DFT results

monoclinic MoNb [C2/m] by r2SCAN → V/N 16.7 Å^3/atom